First-principles data

PBEsol gives PbSnSTe (Pmm2, orthorhombic) an E_form of -0.35 eV/atom.
PBEsol predicts that MoW₂NbC₄ (Pmm2, orthorhombic) has an E_form of -0.24 eV/atom.
r2SCAN gives TaNb4C5 (Amm2) an E_form of -0.27 eV/atom.
PBE predicts that TaTiMoP3 (P3m1) (remark: doubtful: it includes the strain energy of another functional's geometry) has an E_form of -0.90 eV/atom.